Compound; Case; Theory; Remark; Result
Si0.5Ge0.5(100)-p(2×2) (clean, asymmetric-dimer model); "C atom (in C2H5; bonded to 3 H and C) of reacted ZnEt2 (split into C2H5Zn (on Ge) and C2H5 (on Si)), adsorbate coverage of 0.82 per nm²"; r2SCAN ΔSCF on r2SCAN+rVV10 geometries; "its lab check passed, but had no case like this; one random arrangement of the alloy; other products may be lower"; E_B(C 1s) (adsorbate-free surface E_vac = 0, calibrated to one experimental line) 289.40 eV
fluorinated wurtzite ZnO(10-10), with 11.9 F per nm²; "C atom (in C2H6Ga; bonded to 3 H and Ga; one of 2 alike) of reacted GaMe3 (split into C2H6Ga (on F and O) and CH3 (on Zn)), coverage 0.75 per nm²"; HSE06 ΔSCF on r2SCAN+rVV10 geometries; "its lab check passed, but had no case like this; the surface is metastable, as it has a lower form; other products may be lower"; E_B(C 1s) (adsorbate-free surface E_vac = 0, calibrated to one experimental line) 289.89 eV
bare Cu2O(111); "C atom (in C2H5; bonded to 3 H and C) of reacted ZnEt2 (split into C2H5Zn (on Cu and O) and C2H5O (with O from the slab, with no bond to the surface)), coverage 0.81 per nm²"; r2SCAN ΔSCF on r2SCAN+rVV10 geometries; "its lab check passed, but had no case like this; another termination may be more stable; the surface is metastable, as it has a lower form; includes a rearrangement of the slab; other products may be lower"; E_B(C 1s) (adsorbate-free surface E_vac = 0, calibrated to one experimental line) 290.40 eV
GaN(10-10) (clean surface); "C atom (bonded to 3 H and C; C-C 1.53 Å; one of 3 alike) of intact adsorbed SiH3(NiPr2), adsorbate coverage of 1.01 per nm²"; r2SCAN ΔSCF on r2SCAN+rVV10 geometries; "its lab check passed, but had no case like this; at best metastable, as a reacted form is lower"; E_B(C 1s) (adsorbate-free surface E_vac = 0, calibrated to one experimental line) 290.54 eV
GaAs(110) (clean surface); "C atom (bonded to 3 H and Al; C-Al 1.95 Å) of intact adsorbed AlMe2Cl, adsorbate coverage of 0.74 per nm²"; HSE06 ΔSCF on r2SCAN+rVV10 geometries; its lab check passed, but had no case like this; E_B(C 1s) (adsorbate-free surface E_vac = 0, calibrated to one experimental line) 288.21 eV
clean Re(0001) surface; "C atom (in C3H9Si; bonded to 3 H and Si, and to Re of the surface) of the adsorbed product of the step SiMe3(NMe2) → SiMe3* + NMe2*, adsorbate coverage of 0.95 per nm²"; RPBE ΔSCF on r2SCAN+rVV10 geometries; "its lab check passed, but had no case like this; the product may have lower forms"; C 1s core-level binding energy (CLBE, Fermi-level reference, aligned to one measured peak) 283.74 eV
clean m-HfO2(001); "C atom (in CHO2; bonded to H and 2 O) of reacted HCOOH (split into CHO2 (on Hf) and H (on O)), adsorbate coverage of 0.95 per nm²"; HSE06 ΔSCF on r2SCAN+rVV10 geometries; "its lab check passed, but had no case like this; the surface is metastable, as it has a lower form; other products may be lower; less sure, as electrons probably drifted into a level that the hole pulls down"; E_B(C 1s) (adsorbate-free surface E_vac = 0, calibrated to one experimental line) 295.22 eV
Ru(0001) with a quarter monolayer of atomic oxygen adsorbed at hcp hollows in a (2×2) arrangement; "C atom (bonded to 3 H and C; one of 6 alike) of intact adsorbed SiH2(NHtBu)2, adsorbate coverage of 0.57 per nm²"; r2SCAN ΔSCF on r2SCAN+rVV10 geometries; "its lab check passed, but had no case like this; at best metastable, as a reacted form is lower"; C 1s core-level binding energy (CLBE, Fermi-level reference, aligned to one measured peak) 284.33 eV
clean Al(111) surface; C atom (bonded to H and 2 C) of intact adsorbed hexafluoroacetylacetone (enol), adsorbate coverage of 0.91 per nm²; PBEsol ΔSCF on r2SCAN+rVV10 geometries; its lab check passed, but had no case like this; C 1s core-level binding energy (CLBE, Fermi-level reference, aligned to one measured peak) 284.59 eV
bare diamond(100), with symmetric dimers (2×1); "surface C atom (bonded to 3 C, and to N of the adsorbate; 0.1 Å above the adsorbate-free surface's top heavy atom) beside reacted Hf(NMe2)4 (split into C8H23HfN4 (on C) and H (on C)), adsorbate coverage of 0.99 per nm²"; PBEsol ΔSCF on r2SCAN+rVV10 geometries; "its lab check passed, but had no case like this; other products may be lower"; "E_B(C 1s) (adsorbate-free surface E_vac = 0, calibrated to one experimental line) 291.21 eV; C 1s chemical shift referenced to the substrate's own C 1s line 0.15 eV"
clean Mo(110) surface; C atom (bonded to H and 2 C, and to 2 Mo of the surface) of intact adsorbed Mo(C6H6)2, adsorbate coverage of 0.89 per nm²; r2SCAN ΔSCF on r2SCAN+rVV10 geometries; "its lab check passed, but had no case like this; partly dissociated, with a bond stretched by over 18%"; C 1s core-level binding energy (CLBE, Fermi-level reference, aligned to one measured peak) 284.50 eV
amorphous SiO2 with 2.1 OSiMe3 and 2.1 OH per nm²; "surface C atom (bonded to 3 H, and to C of the adsorbate; 0.1 Å below the adsorbate-free surface's top heavy atom) beside reacted acetylacetone (enol) (turned into C6H11O2 (with CH3 from the slab, on Si)), coverage 0.69 per nm²"; r2SCAN ΔSCF on r2SCAN+rVV10 geometries; "its lab check passed, but had no case like this; one small patch, and a learned potential made the glass; the surface is metastable, as it has a lower form; other products may be lower"; E_B(C 1s) (adsorbate-free surface E_vac = 0, calibrated to one experimental line) 289.44 eV